Compound & Symmetry & Case & Method & Total magnetic moment per atom [Bohr magnetons per atom] \\
\hline
Mo$_4$FeCoB$_4$ & No. 83 & +2% equibiaxial strain in (110), other strain components zero & PBE & 0.21 \\